Computed values

PET-MAD-S 1.6 (machine-learned potential) gives Pt2AgZn2 in #127 (remark: without LO-TO splitting) a top zone-centre optical mode of 244 cm⁻¹.
MACE-MPA-0 (machine-learned potential) predicts that Ba4PBiO in #107 (remark: without LO-TO splitting) has a top zone-centre optical mode of 269 cm⁻¹.
PET-OMAD-S (machine-learned potential) predicts that V2In in I4/mmm (remark: without LO-TO splitting) has a top zone-centre optical mode of 277 cm⁻¹.
SevenNet-l3i5 (machine-learned potential) gives Ni3AgAl4 in #123 (remark: without LO-TO splitting) a top zone-centre optical mode of 311 cm⁻¹.
r2SCAN meta-GGA gives AuAgSn2 in #11 (remark: doubtful: it relaxed to a cell whose proportions differ from the given one's by over 8%; without LO-TO splitting) a top zone-centre optical mode of 134 cm⁻¹.
DFT (PBEsol) predicts that NiAsO4 in #109 (remark: without LO-TO splitting) has a top zone-centre optical mode of 733 cm⁻¹.
PET-OMAD-S (machine-learned potential) gives Ag5In4 in #2 (remark: doubtful; without LO-TO splitting) a top zone-centre optical mode of 149 cm⁻¹.
PET-OMAD-S (machine-learned potential) predicts that Ti2HfMoC4 in C2/m (remark: without LO-TO splitting) has a top zone-centre optical mode of 708 cm⁻¹.
PET-OMat-S (machine-learned potential) predicts that MgCd2Hg2S5 in I-4m2 (remark: without LO-TO splitting) has a top zone-centre optical mode of 332 cm⁻¹.
DFT (PBEsol) gives LaZnRhGe2 in #119 (remark: without LO-TO splitting) a top zone-centre optical mode of 220 cm⁻¹.
SevenNet-0 (machine-learned potential) gives Mg4Sc5Ni in #123 (remark: doubtful: it relaxed to a cell whose proportions differ from the given one's by over 8%; without LO-TO splitting) a top zone-centre optical mode of 194 cm⁻¹.
DFT (PBEsol) predicts that InGa2As2Sb in #8 (remark: without LO-TO splitting) has a top zone-centre optical mode of 255 cm⁻¹.
DFT (PBEsol) predicts that HfTiNi2Si2 in #160 (remark: without LO-TO splitting) has a top zone-centre optical mode of 357 cm⁻¹.
PET-OMat-S (machine-learned potential) predicts that Mg4Zr5 in #139 (remark: without LO-TO splitting) has a top zone-centre optical mode of 259 cm⁻¹.
MEAM (force field) predicts that Ag2Cu3 in #123 (remark: without LO-TO splitting) has a top zone-centre optical mode of 226 cm⁻¹.
DFT (PBEsol) predicts that RhCu5 in #155 (remark: without LO-TO splitting) has a top zone-centre optical mode of 265 cm⁻¹.